Simulation summary

DFT-r2SCAN gives monoclinic GdHf₁₆VC₉N₃₆ [Cm] a crystal density of 7.84 g/cc, a decomposition energy ΔEd (compound minus competing phases) of 14 meV atom⁻¹ and an E_coh of 6.83 eV/atom.